r²SCAN+rVV10 run on antiparallel bilayer of HfS2 on H-MoTe2 with its upper layer shifted 1/6 of the cell's long diagonal from AbA AcB stacking, sites lettered from the bottom, anions in capitals, strained to a common lattice, AbA BaC is at 1/3 (remark: not checked against measurements; rough, as the gap is nearly or fully closed) finished: energy relative to AbA BaC stacking = 38.93 meV per unit cell, interlayer spacing between the facing atomic planes = 3.632 Å, electrostatic potential step (vacuum above minus below) = -153.0 mV
HSE06-D3(BJ) on r²SCAN+rVV10 geometries run on bilayer of PtSSe (S-Pt-Se from the bottom) on H-MoTe2 in AbA CbA stacking, sites lettered from the bottom, anions in capitals, strained to a common lattice (remark: not checked against measurements; sensitive to the layer spacing, which this method didn't relax) finished: energy relative to AbA BaC stacking = -9.70 meV per unit cell
optB86b-vdW run on antiparallel bilayer of CdI2-type ZnCl2 on H-MoTe2 in AbA AcB stacking, sites lettered from the bottom, anions in capitals, strained to a common lattice (remark: not checked against measurements; sensitive to the choice of valence shells) finished: energy relative to AbA BaC stacking = 54.84 meV per unit cell, interlayer spacing between the facing atomic planes = 3.889 Å
optB86b-vdW run on antiparallel bilayer of PtS2 on H-MoTe2 in AbA CbA stacking, sites lettered from the bottom, anions in capitals, strained to a common lattice (remark: not checked against measurements; sensitive to the choice of valence shells) finished: energy relative to AbA BaC stacking = 9.05 meV per unit cell, interlayer spacing between the facing atomic planes = 3.090 Å